First-principles data

Calculations on Zr<sub>Hf</sub> (3-fold site) in rhombohedral C4 Hf8 N1 (R-3m) (sublattice concentration 1/16) with r2SCAN meta-GGA yield a density of states within about 0.4 eV of the Fermi level of 0.341 states/eV per atom.

With DFT (PBEsol), we obtain for the (100) face of tetragonal Al2 Au2 Zr1 (P4/nmm) (film thickness 8.1 Å) a density of states within about 0.2 eV of the Fermi level of 0.595 states/eV per atom.